Simulation summary

- clean Cu(111) surface, reaction SiMe(NMe2)3 → C7H20N3Si* + H* (by C-H scission; SiMe(NMe2)3 = tris(dimethylamino)(methyl)silane), 0.88 nm² periodic slab model: r2SCAN+rVV10 QTAIM charge of the reacting C atom at the transition state 0.56 e, QTAIM charge of the reacting H atom at the transition state -0.28 e
- bare Mo(110), reaction Ta(NtBu)(NMe2)3 → C10H26N4Ta* + H* (by C-H scission; Ta(NtBu)(NMe2)3 = (tert-butylimido)tris(dimethylamido)tantalum), 1.12 nm² cell: r2SCAN+rVV10 (remark: crowded by its periodic images) QTAIM charge of the reacting C atom at the transition state -0.26 e, QTAIM charge of the reacting H atom at the transition state -0.11 e
- bare Ru(0001), reaction MoCp2H2 → C10H11Mo* + H* (by C-H scission; MoCp2H2 = bis(cyclopentadienyl)dihydridomolybdenum), 1.01 nm² cell: r2SCAN+rVV10 (remark: crowded by its periodic images) QTAIM charge of the reacting C atom at the transition state -0.24 e, QTAIM charge of the reacting H atom at the transition state -0.04 e
- bare W(110), reaction EtI → C2H5* + I* (EtI = iodoethane), 1.13 nm² cell: r2SCAN+rVV10 QTAIM charge of the reacting C atom at the transition state -0.10 e, QTAIM charge of the reacting I atom at the transition state -0.28 e
- α-cristobalite SiO2(101) with 4.9 single silanols per nm², reaction O-Sn(NMe2)3* + O3 → O-Sn(NMe2)2(NMeCH2-OOOH)* (oxidant's insertion; following O-H* + Sn(NMe2)4 → O-Sn(NMe2)3* + HNMe2; the grafted Sn is bonded to one O of the surface), 1.63 nm² cell: r2SCAN+rVV10 q_B(reacting C, TS) 0.38 e, q_B(reacting H, TS) 0.32 e